Calculated properties

* bare AlN(10-10), reacted NF3 (split into N (on N) and 3 × F (on Al)), coverage 1.08 per nm²: r²SCAN on r²SCAN+rVV10 geometries (remark: other products may be lower) E_vac(with adsorbate) − E_vac(without adsorbate) 1.75 eV
* 4H-SiC, carbon-phosphorus pair (C_i–P_Si), 4H polytype, charge 0, spin 1/2, on the hexagonal site of Si, about Cs symmetry, nucleus: C with 4 Si at 1.85 to 1.91 Å, 2.67 Å from the atom with the most spin, mean of 2 alike: r²SCAN on HSE06 geometries net spin within the atom's Voronoi cell 0.022 electrons
* gas-phase dissociative ionization e⁻ + InMeEt → InMe⁺ + C2H5 + 2 e⁻: r²SCAN-D4//ωB97X-D3(BJ) (remark: not checked against measurements) thermodynamic threshold (T = 0 K) 8.10 eV
* dried amorphous SiO2 surface with strained, exposed Si and a free OH density of 1.4 nm⁻², C atom (bonded to 3 H and Si; C-Si 1.84 Å) of intact adsorbed SiMe3(OEt), adsorbate coverage of 0.69 per nm²: HSE06 ΔSCF on r²SCAN+rVV10 geometries (remark: its lab check passed, but had no case like this; one small patch, and a learned potential made the glass; the surface is metastable, as it has a lower form) C 1s binding energy (referenced to the vacuum level of the adsorbate-free surface, calibrated to one measured line) 289.94 eV
* free-standing 2H-MoTe2 monolayer with Sb at the Te site: HSE equilibrium charge state at midgap -1 e, most positive stable charge state 0.00 e, most negative thermodynamically stable charge -1 e
* Lu-substituted wurtzite Al0.83Sc0.17N (2.08% cation-site substitution), zero stress, single Al39Sc8LuN48 SQS, homogeneous polarization switching via the nonpolar h-BN-like phase: GGA-PBEsol (remark: not checked against measurements) polarization reversal barrier 114.4 meV per formula unit, energy difference between the reversed and initial states at fixed dopant positions 1.0 meV per formula unit, Ps = ΔP/2 along the c axis 121.6 μC/cm2
* (001) surface of CuAl2 (θ) with one F atom per periodic cell adsorbed on its terminating Al plane, cell cross-section parallel to the surface: 144 Å²: r²SCAN (remark: not checked against measurements) k∥-conserving fraction of electron reflection 0.90, probability of electron reflection into another band 0.18
* the gas-phase reaction BiH2(OEt) → BiH2(OH) + C2H4: ωB97M-V//PBE0-D3(BJ) (remark: not checked against measurements) enthalpy change of the reaction at 298 K 61.7 kJ/mol, free energy change ΔG for the reaction at 298 K, 1 bar 15 kJ/mol, free energy change ΔG for the reaction at 500 K, 1 bar -18 kJ/mol, free energy change ΔG for the reaction at 700 K, 1 bar -51 kJ/mol